Computed values

- a-GeSe2, reaction Ge-Se + H2O → Ge-OH + H-Se of one molecule with one Ge-Se bond, 3 typical bonds, averaged: r2SCAN+rVV10 (remark: this method missed its lab check on reaction energies; a learned potential made the glass) reaction energy relative to the gas-phase molecule and the pristine glass (negative = exothermic) 0.38 eV
- interstitial nitrogen just below the ruthenium (10-10) surface, nitrogen overlayer of 10.1 atoms/nm² (7 per cell), most loosely bound atom at its most stable interstitial site 2.15–4.3 Å deep, others left adsorbed: RPBE on rescaled rev-vdW-DF2 geometries (remark: the same calculation in rev-vdW-DF2 missed its lab check on pure metals; reference state: metastable, as a structure with two adatoms bonded lies lower) energy relative to the N adatom 1.60 eV